Computed values

1. HfMoN2 (P3m1), neutral N vacancy, 36-atom cell, from the pure elements: DFT-PBEsol energy of formation 0.8 eV
2. SnOS (P213), F substituting for O, 1 in 16: SevenNet-0 (machine-learned potential) energy of substitution -0.8 eV
3. BN (P-6m2), isolated sheet, 4 layers: DFT-PBEsol CBM effective mass 0.53 m_0
4. WP2 (Cmc21), (010) surface, 5.6 Å film: DFT-PBE E_surf 1.3 J m⁻²